Simulation summary

When TcO3 (Pnma) is calculated with hybrid DFT (HSE06), the ΔHf is -1.19 eV/atom.